4-atom Zn cluster on hydroxylated α-Al₂O₃(0001), with 15.3 bridging OH per nm², lowest form found, unreacted with the surface by rev-vdW-DF2 (remark: the same calculation in r2SCAN+rVV10 missed its lab check) => binding energy per atom against isolated adatoms (positive if bound) 0.14 eV, energy to detach one atom as an isolated adatom 0.40 eV, energy per atom relative to the bulk metal 0.79 eV, binding energy per atom against free atoms (positive if bound) 0.32 eV
clean rutile TiO₂(110), ordered monolayer of the carboxylic acid C8H8O2 (R-COOH → RCOO* + H*, R = benzyl, H* on a surface anion), 5.23 molecules per nm², 2 per cell by rev-vdW-DF2 (remark: this kind of calculation missed its lab check; sensitive to the slab's thickness; such tilts were far too large; not every molecule is bonded to the surface; protons moved, so the layer isn't quite the equation's product) => mean tilt of the tails from the surface normal 41.5 degrees
amorphous oxide of Ga and Zn in the atomic ratio 1:1, O atom (neighbours Ga at 1.85 Å (which has 4 O), Ga at 1.86 Å (4 O), Zn at 2.10 Å (3 O); 3.36 Å from the defect) at an O vacancy (charge 0; the missing O was bonded to 2 Ga and 1 Zn; nearest metals Ga at 1.6 Å, Zn at 1.7 Å, Ga at 2.8 Å, Zn at 3.0 Å and Ga at 3.2 Å), 1 eV broadening, energy scale calibrated to ZnO's measured peak by r²SCAN with a full core hole (remark: such values missed their lab check; a learned potential made the glass) => onset of the O K-edge absorption (where the cross-section reaches 0.25 Mb) 532.18 eV, centroid of the O K-edge absorption (over 528 to 548 eV) 538.64 eV, peak energy of the O K-edge absorption (1st of 3 peaks) 534.3 eV, peak energy of the O K-edge absorption (2nd of 3 peaks) 537.6 eV, peak energy of the O K-edge absorption (3rd of 3 peaks) 547.4 eV
CTi (Fm3̄m, No. 225), one extra Ta atom, having taken the site of one Ti, which it pushed off by r2SCAN meta-GGA => Bader charge of Ta 2.07 e, magnetic moment of Ta 0 μB, relaxation volume 24.9 Å³, shortest Ta-C distance 2.17 Å
(111) surface of SrF₂, reaction Sr* + 2 F* + CO(g) → Sr vacancy + SrF2(CO)(g) at a top Sr atom (originally bonded to 7 F), 1.29 nm² cell by rev-vdW-DF2//r²SCAN+rVV10 (remark: not checked against measurements) => overall reaction energy per atom removed 5.91 eV
Rh growth on Rh(211) by thermal ALD with (1,3-cyclohexadiene)(ethylcyclopentadienyl)rhodium followed by O₃, doses: 10 Pa for 2 s then 100 Pa for 10 s, with 5 s purges, chd: 1,3-cyclohexadiene by a mean-field microkinetic model on r²SCAN+rVV10//rev-vdW-DF2 (worse than guessing on published processes) (remark: this model missed its lab check; every site acts as a step edge in the model; the precursor already loosens a ligand as it lands; the model has no sink for the precursor's carbon, so any that stays limits growth; no sign that the precursor is stable; crowding rests on a rough rule; saturation is unsure, as dense layers rebuild the surface; the slab's lower magnetic state isn't used) => highest temperature of the ALD window (scanned from 50 to 400 °C) 400 °C
(101) face of alpha-cristobalite SiO₂ carrying 4.9 hydroxyls per square nanometre as single silanols, O atom (in C3H8O3V; bonded to V; accepting an H bond from O) of the adsorbed product of the step O-VO(OiPr)2* + H2O → O-VO(OH)(OiPr)* + iPrOH (earlier: VO(OiPr)3 binds at O-H and loses OiPr as iPrOH), coverage 0.61 per nm² by HSE06 ΔSCF on r²SCAN+rVV10 geometries (remark: its lab check passed, but had no case like this; the product may have lower forms) => core-level O 1s binding energy (from the vacuum level of the adsorbate-free surface, calibrated to one measured line) 537.04 eV, core-level O 1s binding-energy shift (relative to the substrate's own line) -0.92 eV
clean Cu(100), ordered monolayer of the thiol C11H22S (R-SH → RS* + ½ H2, R = undec-10-enyl), 4.51 molecules per nm², 2 per cell by optB88-vdW on rev-vdW-DF2 geometries (remark: not checked against measurements; noisy by about 0.05 eV) => work function of the uncoated surface 4.85 eV
AlI* → Al* + I* on Al/Co-terminated CoAl(110) with 5.5 P/nm² preadsorbed, 0.91 nm² cell by optB88-vdW//rev-vdW-DF2 (remark: the same calculation in rev-vdW-DF2 missed its lab check on clean surfaces' barriers; the program warned about an electronic state) => activation barrier from the adsorbed reactant 1.21 eV
reaction MoCp(CO)2(NO)* → MoCp(CO)2* + NO* on Mo(110) precovered with 4.6 NH per nm², 1.75 nm² cell by rev-vdW-DF2 (remark: the saddle has no imaginary mode on a rigid slab; a lower path, on which other bonds change too, may exist) => Mo-N distance in the transition state (breaking bond) 3.29 Å, net Bader charge on the adsorbate in the transition state -3.37 e, zero-point correction to the forward barrier -0.02 eV
WSi₂ (C11b) (211) twin boundary with Mg on W sites, one solute atom per 0.85 nm² by RPBE (remark: not checked against measurements) => segregation energy from a substitutional site in bulk WSi2 (negative if bound) (most stable site) -1.01 eV
gaseous Mn(CF3)(CO)5, name: pentacarbonyl(trifluoromethyl)manganese by binary-encounter-Bethe (BEB) theory on Hartree-Fock orbitals with an ωB97M-V threshold (remark: not checked against measurements; its ionization threshold is unsure) => electron-impact ionization rate coefficient (Maxwellian electrons, kT = 2 eV) 2e-16 m³/s, electron-impact ionization rate coefficient (Maxwellian electrons, kT = 3 eV) 1.6e-15 m³/s, electron-impact ionization rate coefficient (Maxwellian electrons, kT = 5 eV) 1.2e-14 m³/s, electron-impact ionization rate coefficient (Maxwellian electrons, kT = 10 eV) 8.5e-14 m³/s